DFT results

According to r²SCAN, carbon interfacial diffusion at the coincidence-lattice interface of Mo(110) against Ta-terminated WC-type TaN(0001) (15:14 supercell match, relative rotation 0.4°, with the strain (1.4% and -0.7%) applied to TaN) (remark: this method missed its lab check; an idealized interface) has an energy of the substitutional C above the most stable state of C there of 3.18 eV and an energy of the interstitial C above the most stable state of C there of 0.00 eV.
At the RPBE+D4 level, C diffusion in bulk Ir (remark: the same calculation in r2SCAN missed its lab check) shows an energy of the substitutional C above the most stable state of C there of 1.45 eV and an energy of the interstitial C above the most stable state of C there of 0.00 eV.
At the r²SCAN level, C diffusion along the coincidence interface of Mo(001) with TiN(001) (8:9 supercell match, relative rotation 45°, with the strain (-0.7% and -0.7%) applied to TiN) (remark: this method missed its lab check; an idealized interface) shows an energy of the substitutional C above the most stable state of C there of 1.30 eV and an energy of the interstitial C above the most stable state of C there of 0.00 eV.
According to PBEsol, carbon interfacial diffusion at the coincidence-lattice interface of Ir(111) against Ta-terminated WC-type TaN(0001) (16:13 supercell match, relative rotation 13.9°, with the strain (2.7% and 2.7%) applied to TaN) (remark: the same calculation in r2SCAN missed its lab check; an idealized interface) has an energy of the substitutional C above the most stable state of C there of 1.97 eV and an energy of the interstitial C above the most stable state of C there of 0.00 eV.